gold copper germanide Au₂Cu₈Ge (C2/m), (110)-oriented surface, 9.6-Å-thick slab / r²SCAN+SOC / surface energy σ: 1.41 J/m^2